Calculations on the hexagonal Ac3Mg3Ni2Zn(21-30) surface (P-62m) (NM calculation) with GGA-PBEsol yield a surface energy of 0.9 J/m².

With HSE, we obtain for trigonal ZnGaIO6 (P312) a computed least direct gap of 2.09 eV and a computed band gap with spin-orbit coupling of 1.66 eV.

With r2SCAN+rVV10, we obtain for the hexagonal Ni3GeTe2(0001) surface (P6_3/mmc) (NM calculation) a work function of 4.4 eV.

Calculations on triclinic Lu6PtCl10 (P-1) with HSE yield a computed band gap of 1.4 eV.

With r²SCAN, we obtain for the tetragonal CsCdIn2As3(112) surface (P4_2/mmc) an ionization potential of 4.3 eV.

Calculations on the tetragonal Be4As2O(100) surface (I-42d) with r2SCAN+rVV10 yield a surface energy of 0.6 J/m².

Calculations on Ba8O(O2)7 (C2/m) with r²SCAN yield a computed least direct gap of 2.73 eV.

With r2SCAN+U+rVV10, we obtain for kusachiite (Bi2CuO4) a density of 8.76 g/cm³ and an energy above competing phases of -27 meV/atom. Experiment gives Bi2CuO4 (P4/ncc) a density of 8.56 g/cm³.

With r²SCAN, we obtain for orthorhombic Sr3AsN (Pnma) a volume of 26 Å³ per atom.

With r²SCAN, we obtain for monoclinic Hf2TiO6 (P2_1/c) a volume of 11 Å³ per atom.

Calculations on triclinic LiCd2Zn2AlS6 (P1) with HSE yield a computed band gap of 3.3 eV.

With r²SCAN, we obtain for Y4Cu2Te3 (P-3m1) a formation energy of -1.1 eV per atom.